DFT results

[PBEsol on rescaled r²SCAN geometries] zirconium(III) nitride (ZrN) (Fm3̄m), free-standing 2.98 nm thick (100) film, 13 atomic layers, 300 K, current along [011] (remark: not checked against measurements): ballistic conductance per unit width = 39.9 G₀/nm, conductance per unit cross-section in the ballistic limit = 1.05 ×10¹⁵ S/m², (G_bal/A)/(G_bal/A)_bulk = 0.913, bulk-normalized conductivity (CRTA, same τ as bulk) = 0.841
[ωB97X-D3(BJ)] the transition state of the gas-phase reaction CoCp2 + SiCl(OSiH3)3 → CoCpCl + Si(OSiH3)3(cyclo[CHCHCHCHCH]), quartet path; second reactant: a molecular model of a chloride; surface modeled: silica: length of the breaking Co–C bond = 2.23 Å, MBO of the breaking Co–C bond = 0.99, length of the breaking Si–Cl bond = 2.15 Å, MBO of the breaking Si–Cl bond = 0.80, Co-Cl distance (forming bond) = 2.43 Å, Mayer bond order (MBO) of the Co–Cl bond being formed = 0.42
[r²SCAN+rVV10] tetragonal KNbO₃(001) thin film (space group P4mm) with iridium (001) top and bottom electrodes shorted together, 16 cation planes thick, ending in NbO2 below and KO above, fcc Ir strained to fit the film, abrupt single-domain model, polarized toward the top interface, reached by spontaneous reversal from the opposite polarity (remark: not checked against measurements; a band edge is near the Fermi level in r2SCAN+rVV10, so carriers may spill into the film): polarization perpendicular to the film for the geometry of its central layers, taken at zero electric field = 35.1 μC/cm²
[LC-ωPBE-D3(BJ)/SMD//B3LYP-D4] the aqueous cleavage of the Si-O bond of SiF-O at a corner of the prism Si6O9, on the edge between its two triangles, whose other corners bear H (a cluster model of SiO2) by F⁻, 3 further explicit waters, etchant at 1 mol/L, associative path (remark: this method missed its lab check): ΔGPC relative to isolated reactants (T = 25 °C) = 0.6 kJ/mol
[hybrid DFT (HSE06)] baddeleyite-type hafnium(IV) oxide, S_{O}–Zr_{Hf} center, charge -1, spin 1/2, on the O site with 3 Hf at a mean 2.08 Å, about C1 symmetry, nucleus: Hf with 7 O at 2.05 to 2.25 Å, 3.3 Å from the atom with the most spin (remark: hardly checked against measurements for such a metal; the isotropic part lacks core polarization): ¹⁷⁷Hf HFC principal value Aii (lowest in magnitude) = 5.14 MHz, hafnium-177 hyperfine interaction tensor eigenvalue with the middle absolute value = 5.79 MHz, hafnium-177 hyperfine interaction tensor eigenvalue farthest from zero = 6.41 MHz
[ωB97M-V/C-PCM//B3LYP-D4] aqueous MoO₂(OH)-OMoO₂OH + OH⁻ reaction (Mo–O cleavage, MoO₃ cluster model), 2 further explicit waters, etchant at 1 mol/L, hydrolysis (remark: this method missed its lab check; the change with temperature is unreliable; the metal has fewer neighbors than in many solids, so may react far more easily than its film; the metal may hold too few waters; ωB97M-V's barriers on metals are below measured ones; forms with a further bridge, which can be much lower, were left out): log10 of the per-bond transition state theory rate in s⁻¹ at 80 °C in 1 M etchant = 10.7
[r²SCAN+rVV10] AlN(10-10), with one NH2 on each top Al and one H on each top N, band of the Al-N stretch of NH2 bonded to Al (the higher in wavenumber of 2 such; one mode per cell) at the reacting site before the step N-H* + HfCl4 → N-HfCl3* + HCl, 0.9 nm² cell: average length of the stretching bonds = 1.829 Å, Cartesian harmonic force constant k coupling the two atoms along their bond = 15.4 eV/Å²
[LC-ωPBE-D3(BJ)/SMD//B3LYP-D4] aqueous cleavage of the Si-O bond of SiH(SiH3)2-OH (a cluster model of silicon) by acid hydrolysis with H3O⁺, 3 further explicit waters, etchant at 1 mol/L, associative path (remark: this method missed its lab check; probably too high, as the hydronium must stay beside the bond): maximum Gibbs energy rise from the reactants or any minimum to a later transition state at 25 °C = 54.6 kJ/mol, log10 of the per-bond transition state theory rate in s⁻¹ at 25 °C in 1 M etchant = 3.2
[LC-ωPBE-D3(BJ)/SMD//B3LYP-D4] attack of HF₂⁻ on SiF₃-CH₂CH₂SiH₃ (a cluster representing SiC or SiCO) with Si–C cleavage in water, 3 further explicit waters, etchant at 1 mol/L, associative path (remark: this method missed its lab check; B3LYP-D4 and ωB97M-V disagree, so the saddle may be misplaced): maximum Gibbs energy rise from the reactants or any minimum to a later transition state at 25 °C = 116.1 kJ/mol, log10 of the per-bond transition state theory rate in s⁻¹ at 25 °C in 1 M etchant = -7.5
[HISS] near-interface Mg_Ga in an a-Al₂O₃/a-InGaZnO₄ stack, 0.2 Å into the amorphous InGaZnO4 from interface 2, at a site bonded to 5 O (remark: one site in one model; a metastable level in HSE06; the same calculation in HSE06 missed its lab check): (0/-1) charge transition level above the VBM of amorphous InGaZnO₄ = 2.12 eV
[HISS] H_i close to the Si(111)–SiO₂ boundary, 5.3 Å into the amorphous SiO2 from interface 2, bonded to 1 O at charge +1, bonded to 1 Si at charge -1, Fermi level at the VBM of Si, against H2 molecules (remark: one site in one model; its depth differs with its charge; not checked against measurements): formation energy of the defect with charge q = +1 = 0.74 eV
[ωB97X-D3(BJ)] precursor complex for gas-phase oxidative addition, Ir(Me-amd)(CO) + H₂O → IrH(Me-amd)(OH)(CO), singlet; Me-amd: N,N'-dimethylacetamidinate: r(O–H) of the scissile bond = 0.97 Å, Mayer bond order of the O–H bond broken in the reaction = 0.96, iridium–oxygen distance for the bond that the reaction forms = 2.17 Å, Mayer bond index of the Ir-O bond that the reaction creates = 0.34, iridium–hydrogen distance for the bond that the reaction forms = 2.62 Å, Mayer bond index of the Ir-H bond that the reaction creates = 0.00
[HSE06 on r²SCAN geometries] amorphous In-Ga-Zn oxide (In:Ga:Zn = 5:1:6), In atom (bonded to 5 O; to 6 O without the defect; 2.54 Å from the defect) at an O vacancy holding one H (charge +1; as H on metal; the missing O was bonded to 3 In; nearest metals In at 2.1 Å, In at 2.3 Å, In at 2.5 Å, Zn at 3.4 Å and In at 3.5 Å) (remark: such values missed their lab check, which had only other elements; a learned potential made the glass): quadrupole coupling constant C_Q of ¹¹⁵In = 320 MHz
[r²SCAN+rVV10] fluorinated anatase TiO₂(001) (4.7 nm⁻² terminal F) after O→F exchange of 1.6 O nm⁻², 2 F per O, removal of one surface atom as TiF4(g), 1.28 nm² cell (remark: not checked against measurements; a rebuilt layer, which a real surface needn't reach; an upper bound): removal energy of the most easily removed site found, with surface species providing any ligands = 5.03 eV
[RPBE//rev-vdW-DF2] SiH2I adsorbed on Si-terminated tetragonal MoSi2(112) precovered with 8.1 Cl per nm², 1.24 nm² cell (remark: the same calculation in rev-vdW-DF2 missed its lab check on clean surfaces; the surface itself rearranges; the layer rearranges into a lower form than its reference; the layer has a lower arrangement that the search missed; may include a further rebuilding of the surface): formation energy taking SiH₄(g), HI(g) and H₂(g) as reference states = 0.84 eV, change in adsorption energy relative to the clean surface (positive = weaker binding) = 1.97 eV
[RPBE on r²SCAN geometries] Ti₂AlN (P6₃/mmc), vacancy-assisted calcium migration, on Al's site, paired with a vacancy of Al (remark: not checked against measurements; activation energies built on it missed their lab check): in-plane migration barrier, (001) plane = 0.69 eV, E_saddle,max (solute hops) − E_min (solute–vacancy pair) = 0.69 eV